compound  space group  method  computed band gap [eV]
W2SSe3  P3m1  GW (G₀W₀@PBE)  1.11